First-principles data

r2SCAN+rVV10 with HSE06 band edges gives As on Se's site in K3NbSe4 (Pnma) (site 4c at 0.48 0.25 0.08, in the growth that favours it most) (remark: further charges may be stable) a formation energy in the 0 charge state with the Fermi level at the valence band maximum of 1.11 eV and a formation energy in the -1 charge state with the Fermi level at the valence band maximum of 2.60 eV.